Computed values

Compound	Symmetry	System	Method	Remark	Result
gaseous RuF2(CO)2	-	name: dicarbonyldifluororuthenium	binary-encounter-Bethe (BEB) theory on G0W0 levels//ωB97X-D3(BJ)	not checked against measurements; a ground state's spin is unsure	total electron-impact ionization cross section at 100 eV 13.4 Å²; total electron-impact ionization cross section at 200 eV 11.8 Å²; total electron-impact ionization cross section at 500 eV 7.52 Å²; total electron-impact ionization cross section at 1000 eV 4.72 Å²
amorphous In-Ga-Zn oxide (In:Ga:Zn = 5:1:3)	-	O atom (bonded to 2 In and 2 Zn at 1.93 to 2.26 Å), defect-free, quenched sample 5	r²SCAN	such values missed their lab check; a learned potential made the glass	C_Q(¹⁷O) 2.59 MHz; η (EFG) 0.75
diffusion of the interstitial O along the coincidence interface of Pnma NiSi(010) with two sheets of graphene	-	matched at 4:21 surface cells, rotated by 12.6°, graphene strained by 2.4% and 1%	RPBE+D4	the same calculation in r2SCAN missed its lab check; an idealized interface	migration energy barrier in the [100] direction 1.96 eV; migration energy barrier in the [00-1] direction 1.96 eV
the (01-11) surface of hexagonal (P-3m1) La2O3	-	with water at a chemical potential of -1.0 eV from a free molecule's energy at 0 K, lowest termination found	r²SCAN+rVV10	this method missed its lab check	γ 0.55 J/m2
InAlP<sub>2</sub> (space group P-4m2) in which Ge replaces 3.12% of the In atoms (3.4×10²⁰ cm⁻³)	-	ordered alloy, periodic array of neutral dopants, at the undoped r2SCAN lattice, no spin-orbit coupling	r²SCAN	not checked against measurements	atom-projected weight of Ge at the conduction band edge E<sub>C</sub> 3.4 %; energy of the minority-spin conduction band edge relative to the majority-spin edge 0.012 eV
CoSi<sub>2</sub>	Fm-3m	Cr at the Co position (CrCo)	optB86b-vdW on r²SCAN geometries	not checked against measurements	solution energy of Cr relative to bulk Cr and bulk Co 2.46 eV
monoclinic ZrO<sub>2</sub>	-	C–Hf complex (CO–HfZr), charge +3, spin 1/2, on the O site with 3 Zr at a mean 2.09 Å, about C1 symmetry, nucleus: Zr with 6 O at 2.06 to 2.21 Å and 1 C at 2.33 Å, 2.33 Å from the atom with the most spin	HSE06	the isotropic part is numerically unsure by about 3 MHz; the isotropic part lacks core polarization	isotropic hyperfine parameter a for zirconium-91 -2.12 MHz
amorphous Ga2O3	-	Ga atom (neighbours O at 1.88, 1.88, 2.04 and 2.05 Å; H at 1.55 Å; nearest metal Ga at 2.89 Å; 1.55 Å from the defect) at an O vacancy holding one H (charge -1; as H on metal; the missing O was bonded to 3 Ga; nearest metals Ga at 1.5 Å, Ga at 1.8 Å, Ga at 2.2 Å, Ga at 3.3 Å and Ga at 3.4 Å)	HSE06 ΔSCF on r²SCAN geometries	not checked against measurements; a learned potential made the glass; metals trap two of the electrons; without the cell's charged background, about 0.2 eV higher per unit of positive charge	Ga 2p XPS binding energy shift vs. the mean over Ga atoms in the defect-free film -0.53 eV
interstitial O near the interface of amorphous HfO2 on amorphous InGa3Zn2O8	-	0.7 Å into the amorphous HfO2 from interface 1, bonded to 1 O at charge +2, bonded to 2 Hf + 2 Zn at charge -2	r²SCAN	one site in one model; a metastable level in HSE06; the glass itself may hold the carrier; includes a wider rearrangement of the stack; not converged with the cell's size; the same calculation in HSE06 missed its lab check	defect level (0/-1) above E<sub>V</sub> of a-InGa<sub>3</sub>Zn<sub>2</sub>O<sub>8</sub> 1.22 eV
Cu (fcc) sigma-3 (111)[1-10] symmetric tilt grain boundary containing Nb	-	substituting for Cu on the boundary plane, one solute atom per 0.66 nm²	r²SCAN	this method missed its lab check	E<sub>seg</sub> vs. substitutional solute in bulk Cu (E<sub>seg</sub> < 0: segregation favored) 0.05 eV
interstitial H near the interface of SiO2 on relaxed Si0.75Ge0.25(001)	-	5.8 Å into the amorphous SiO2 from interface 2, bonded to 1 O at charge +1, bonded to 1 Si at charge -1	HSE06	one site in one model; shallow levels aren't counted; its depth differs with its charge	energetically favoured charge state with E<sub>F</sub> at the top of the Si<sub>0.75</sub>Ge<sub>0.25</sub> valence band 1 e; stable charge state for the Fermi level at the Si<sub>0.75</sub>Ge<sub>0.25</sub> conduction band minimum -1 e
amorphous InGaZnO4	-	one Ne atom, at one cell's lowest site, centred 2.15 Å from the nearest atom of the undisturbed glass, closest contact Ne to O 2.40 Å, at rest	r²SCAN+rVV10	a learned potential made the glass	net atomic charge on Ne (Bader) -0.06 e; displacement of the most displaced atom of the amorphous host 0.28 Å; E<sub>strain</sub> (glass) 0.16 eV
α-cristobalite SiO<sub>2</sub>(101) with a single-silanol density of 4.9 nm⁻²	-	gain peak (mostly the O-H stretch of weakly hydrogen-bonded OH bonded to Si) in the infrared difference spectrum (after less before, reacting groups only, field normal to the surface, 20 cm-1 line width) of the step Al-O-H* + HfCl4 → Al-O-HfCl3* + HCl (earlier: AlMe3 monomer binds at O-H and loses Me as CH4, then H2O replaces the grafted group's Me with OH, releasing CH4 (twice)), 1.6 nm² cell	r²SCAN+rVV10	such values missed their lab check in r2SCAN+rVV10; the product may have lower forms	vibrational frequency in the harmonic approximation 3760 1/cm
NH<sub>3</sub>-assisted hydrolysis of the Si-O bond of Si(OH)<sub>3</sub>-OH in aqueous solution	-	3 further explicit waters, etchant at 1 mol/L, associative path	LC-ωPBE-D3(BJ)/SMD//B3LYP-D4	this method missed its lab check	relative Gibbs energy of the pre-reactive complex (25 °C, separated reactants as zero) 20.7 kJ/mol; relative Gibbs energy of TS1 (Si-O formation, 25 °C, separated reactants taken as zero) 63.3 kJ/mol; Gibbs free energy of the first intermediate (adduct) relative to the separated reactants at 25 °C 54.8 kJ/mol; ΔG(IM2) relative to isolated reactants (adduct, T = 25 °C) 44.5 kJ/mol; free energy of adduct intermediate IM3 with respect to the isolated reactants at 25 °C 55.2 kJ/mol; G(TS4) − G(separated reactants) for Si-O cleavage at 25 °C 65.3 kJ/mol
amorphous In-Ga-Zn oxide (In:Ga:Zn = 1:1:2)	-	O atom (neighbours Ga at 1.84 Å (which has 4 O), Ga at 1.88 Å (4 O), Zn at 1.95 Å (4 O)), defect-free, quenched sample 7	r²SCAN	not checked against measurements; a learned potential made the glass	initial-state contribution to the O 1s binding energy shift from the average over O atoms in the defect-free film 0.23 eV
CHCHCH adsorbed on Ni/Si-terminated NiSi(010) (axes b < a < c)	-	-	rev-vdW-DF2	-	net QTAIM charge on the adsorbate -1.87 e; work function shift on adsorption at 1 adsorbate per 1.16 nm² -0.41 eV; harmonic ν<sub>max</sub> of the adsorbate 3014 1/cm